Simulation summary

* PbS₃ [P2₁/m, #11]: r²SCAN+rVV10 shear modulus μ 13 GPa, elastic modulus 31 GPa
* Ti₃B₄ [Immm, #71]: r²SCAN shear modulus μ 226.5 GPa, elastic modulus 513 GPa